Calculated properties

With r2SCAN, we obtain for a hydrogen interstitial (H_{i}) in columbium (Im-3m) (ground-state configuration, H adjacent to 4 Nb) (remark: rough, from a coarse k-mesh) a trace of the relaxation volume tensor of 3.1 Å3.

Calculations on Zn on Si's site in diamond cubic Si (Fd-3m) (in its lowest form at each charge) with DD-r²SCAN yield a trace of the relaxation volume tensor for q = -2, E_F at the VBM of 1.3 Å3, a charge-state -2 relaxation volume, Fermi level pinned to the conduction band edge of 6.8 Å3, a linear strain dependence of the formation energy under in-plane biaxial tension on (001), defect charge -2, Fermi level pinned at the valence band edge of -10 meV/% and a linear coefficient of E_f(ε) for uniaxial stress in the [110] direction, ε > 0 in tension, charge state -2, ε_F at the VBM of -5 meV/%.

Calculations on a substitutional silver impurity at the zirconium site (AgZr) in monoclinic zirconium(IV) oxide (P21/c) (global-minimum configuration found for each charge state) with HSE06 (remark: not checked against measurements) yield a trace of the relaxation volume tensor for q = -3, E_F at the VBM of 11.0 Å3, a charge-state -3 relaxation volume, Fermi level pinned to the conduction band edge of 12.8 Å3, a linear strain dependence of the formation energy under in-plane biaxial tension on (001), defect charge -3, Fermi level pinned at the valence band edge of -338 meV/% and a linear coefficient of E_f(ε) for uniaxial stress in the [100] direction, ε > 0 in tension, charge state -3, ε_F at the VBM of -159 meV/%.

With r2SCAN, we obtain for O on Ge's site in diamond-cubic Ge (Fd-3m) (in its lowest form at each charge) a trace of the relaxation volume tensor for q = -2, E_F at the VBM of -7.7 Å3, a charge-state -2 relaxation volume, Fermi level pinned to the conduction band edge of -22.6 Å3, a min. slope of formation energy vs. (001) biaxial tensile strain across orientational variants of the defect, q = -2, E_F = VBM of -4 meV/%, a largest (most positive) strain derivative of the formation energy among defect orientations, (001) biaxial tension, charge state -2, Fermi level at the valence band maximum of 144 meV/%, a lowest slope of formation energy vs. tensile strain among defect orientations, uniaxial stress along [110], charge -2, Fermi level at the valence band maximum of -2 meV/% and a maximum strain derivative of the defect formation energy over orientations, uniaxial tension along [110], charge state -2, Fermi level at the VBM of 140 meV/%.

With r2SCAN, we obtain for an oxygen-site vacancy (VO) in hafnon (hafnium(IV) silicate) (global-minimum configuration found for each charge state) (remark: the spin is unsure; not checked against measurements) a trace of the relaxation volume tensor for q = -2, E_F at the VBM of 1.1 Å3, a charge-state -2 relaxation volume, Fermi level pinned to the conduction band edge of -6.8 Å3, a linear strain dependence of the formation energy under in-plane biaxial tension on (001), defect charge -2, Fermi level pinned at the valence band edge of 48 meV/%, a lowest slope of formation energy vs. tensile strain among defect orientations, uniaxial stress along [100], charge -2, Fermi level at the valence band maximum of 6 meV/% and a maximum strain derivative of the defect formation energy over orientations, uniaxial tension along [100], charge state -2, Fermi level at the VBM of 39 meV/%.

With HSE06, we obtain for a substitutional tellurium impurity at the oxygen site (TeO) in baddeleyite-type hafnium(IV) oxide (global-minimum configuration found for each charge state) (remark: not checked against measurements) a trace of the relaxation volume tensor for q = -1, E_F at the VBM of 15.5 Å3 and a charge-state -1 relaxation volume, Fermi level pinned to the conduction band edge of 15.4 Å3.

With PBEsol, we obtain for a substitutional hafnium impurity at the titanium site (HfTi) in rocksalt titanium(IV) carbide (Fm-3m) (remark: not checked against measurements) a trace of the relaxation volume tensor of 5.1 Å3, a dE_f/dε for biaxial strain in the (001) plane, tension positive of -132 meV/% and a formation energy change per unit tensile strain under [100] uniaxial stress of -54 meV/%.

With r2SCAN, we obtain for a substitutional oxygen impurity at the nitrogen site (ON) in aluminium nitride (global-minimum configuration found for each charge state) (remark: not checked against measurements) a trace of the relaxation volume tensor for q = +1, E_F at the VBM of -0.7 Å3, a charge-state +1 relaxation volume, Fermi level pinned to the conduction band edge of 6.1 Å3, a linear strain dependence of the formation energy under in-plane biaxial tension on (001), defect charge +1, Fermi level pinned at the valence band edge of 108 meV/% and a linear coefficient of E_f(ε) for uniaxial stress in the [100] direction, ε > 0 in tension, charge state +1, ε_F at the VBM of 39 meV/%.

With r2SCAN, we obtain for a substitutional vanadium impurity at the tantalum site in WC-type tantalum(III) nitride (remark: a doubtful electronic state; not checked against measurements) a trace of the relaxation volume tensor of -3.8 Å3, a dE_f/dε for biaxial strain in the (001) plane, tension positive of 112 meV/% and a formation energy change per unit tensile strain under [100] uniaxial stress of 40 meV/%.

With r2SCAN, we obtain for a carbon-site vacancy (VC) in rocksalt tantalum(IV) carbide (remark: not checked against measurements) a trace of the relaxation volume tensor of -1.6 Å3, a dE_f/dε for biaxial strain in the (001) plane, tension positive of 54 meV/% and a formation energy change per unit tensile strain under [100] uniaxial stress of 23 meV/%.

Calculations on Mn on Ga's site in wurtzite GaN (P63mc) (in its lowest form at each charge) with r2SCAN (remark: not checked against measurements) yield a defect relaxation volume for q = 0 of 1.3 Å3, a slope of the defect formation energy versus biaxial strain in the (001) plane (tensile positive) for charge state 0 of -32 meV/%, a minimum ∂E_form/∂ε over orientations, uniaxial tension along [100] with lateral relaxation, charge state 0 of -19 meV/% and a highest slope of formation energy vs. tensile strain among defect orientations, uniaxial stress along [100], charge 0 of 6 meV/%.

Calculations on a substitutional manganese impurity at the titanium site (MnTi) in anatase titanium(IV) oxide (global-minimum configuration found for each charge state) with r2SCAN (remark: not checked against measurements) yield a defect relaxation volume for q = 0 of -4.0 Å3.

Calculations on a hydrogen interstitial (H_{i}) in theta-aluminum(III) oxide (global-minimum configuration found for each charge state) with r2SCAN (remark: not checked against measurements) yield a trace of the relaxation volume tensor for q = +1, E_F at the VBM of 2.5 Å3, a charge-state +1 relaxation volume, Fermi level pinned to the conduction band edge of 9.7 Å3, a linear strain dependence of the formation energy under in-plane biaxial tension on (001), defect charge +1, Fermi level pinned at the valence band edge of -68 meV/% and a linear coefficient of E_f(ε) for uniaxial stress in the [100] direction, ε > 0 in tension, charge state +1, ε_F at the VBM of -33 meV/%.

Calculations on F on O's site next to Ga on Hf's site in HfZrO4 (Pc) (an ordered alloy, in its lowest form at each charge) with DD-r²SCAN (remark: not checked against measurements) yield a defect relaxation volume for q = 0 of -0.9 Å3, a slope of the defect formation energy versus biaxial strain in the (001) plane (tensile positive) for charge state 0 of 9 meV/% and a slope of defect formation energy vs. axial tensile strain, uniaxial stress in the [100] direction, q = 0 of -19 meV/%.

With HSE06, we obtain for a defect pair of an oxygen-site vacancy and a substitutional fluorine impurity at the oxygen site (VO–FO) in beta-gallium sesquioxide (C2/m) (lowest-energy state along the hop path) (remark: a rival form or path lies close; not checked against measurements) a trace of the relaxation volume tensor for q = +1, E_F at the VBM of -1.7 Å3 and a charge-state +1 relaxation volume, Fermi level pinned to the conduction band edge of 5.7 Å3.

Calculations on a substitutional fluorine impurity at the oxygen site (FO) in α-quartz silicon(IV) oxide (global-minimum configuration found for each charge state) with DD-r²SCAN (remark: not checked against measurements) yield a trace of the relaxation volume tensor for q = +1, E_F at the VBM of -3.3 Å3, a charge-state +1 relaxation volume, Fermi level pinned to the conduction band edge of 17.4 Å3, a linear strain dependence of the formation energy under in-plane biaxial tension on (001), defect charge +1, Fermi level pinned at the valence band edge of 20 meV/%, a lowest slope of formation energy vs. tensile strain among defect orientations, uniaxial stress along [100], charge +1, Fermi level at the valence band maximum of 5 meV/% and a maximum strain derivative of the defect formation energy over orientations, uniaxial tension along [100], charge state +1, Fermi level at the VBM of 16 meV/%.